compound; space group; method; result; observed
Ga2Se3; Pbcn; LDA; calculated Eg 0.0 eV; Ga2Se3 (β, Cc): band gap 1.98 eV (300 K, indirect, optical absorption)
BeCd₃Se₄; R3m; HSE06; formation enthalpy -0.7 eV atom⁻¹; -
HgZn5Se2Te4; P3m1; HSE06; calculated minimum direct band gap 1.212 eV; -
NbAu; P4/mmm; HSE06; mean atomic volume 17 A^3/atom; -